Task: estimate the TASK result for the O interstitial at the a-SiO2/a-InGaZnO4 interface, structural model 2 (within amorphous SiO2, 1.9 Å off interface 2, attached to 1 O in charge state q = +1, to 1 In and 1 Si in charge state q = -2) (remark: one site in one model; one charge is only metastable; includes a wider rearrangement of the stack; the defect moves or rebonds away from this site; not converged with the cell's size; the same calculation in HSE06 missed its lab check).
Answer: thermodynamic transition level ε(-1/-2) relative to the valence band maximum of amorphous InGaZnO4 -0.17 eV

Task: estimate the r²SCAN result for a Ga atom (with a share of the trapped electrons; neighbours O at 1.86, 1.93 and 1.93 Å; nearest metal Ga at 2.45 Å; 2.62 Å from the defect) at interstitial H (charge -1; as a hydroxyl; nearest metals Zn at 2.5 Å, In at 2.6 Å, In at 2.6 Å, Ga at 2.6 Å and In at 2.9 Å) in amorphous indium gallium zinc oxide with an atomic ratio of In:Ga:Zn = 3:1:1 (remark: not checked against measurements; a learned potential made the glass; metals trap two of the electrons, and in HSE06 such forms are almost never as stable as charge +1; includes a lasting rearrangement of the glass; without the cell's charged background, about 0.2 eV higher per unit of positive charge; with the core hole its sign may differ).
Answer: Ga 1s binding energy shift in the initial-state approximation, relative to the Ga mean in the pristine film 0.02 eV and initial-state gallium 1s core-electron binding energy minus that of the same atom without the defect 0.28 eV

Q: What does HSE06 on r²SCAN+rVV10 geometries give for polar orthorhombic (Pca21) ZrO2 with Ga on 6.25% of the cation sites and compensating vacancies on 1.56% of the O sites ((001) film at +3% biaxial strain, one quasi-random Zr30Ga2O63 cell, lowest unconstrained path found for polarization reversal in 32 formula units) (remark: not checked against measurements; the polar phase is strongly distorted)?
A: The ferroelectric switching barrier is 56.8 meV per formula unit.

Q: What does r²SCAN+rVV10 give for Cu 6-atom cluster on dimerized Si(100)-(2×1) carrying a single Cl on every dimer atom (unreacted on the surface) (remark: this method missed its lab check; an atom lies within the surface; a larger cell may hold a lower, longer shape; rests on an intact structure that is metastable against reacting with the surface; the flat form isn't level)?
A: The ΔE(upright or heaped − flat-lying) is -0.12 eV.